DFT results

transition-state theory on HSE06-D3(BJ)//r2SCAN+rVV10 predicts that HfI4 adsorbed on a full inhibitor layer of butylphosphonic acid (bound by BuPO3H2 + OH* → PC4H10O3* + H2O; 3.4 per nm²) on amorphous SiO₂ with 4.1 OH/nm² (1.45 nm² surface unit cell, gas-phase pressure of 10 Pa) (remark: not checked against measurements; one patch of a glass that a learned potential made; the slab has a lower form; with estimated vibrations) has a log10 of the fractional coverage of physisorbed or chemisorbed intact molecules in equilibrium with the gas at 250 °C, not counting reactions of 0.0.